Calculated properties

Within r2SCAN+rVV10, the reaction O-SiH2(SiH3)* + H2O → O-SiH2(OH)* + SiH4 (co-reactant's ligand exchange; following O-H* + Si3H8 → O-SiH2(SiH3)* + SiH4; the grafted Si is bonded to one O of the surface) on α-cristobalite SiO2(101) with 4.9 single silanols per nm² (1.63 nm² cell) (remark: this method missed its lab check on barriers) is found to have an E(TS) − E(adsorbed reactants) of 1.50 eV, a TS energy relative to isolated reactants of 0.77 eV and a back-reaction barrier from the surface-bound products of 2.46 eV.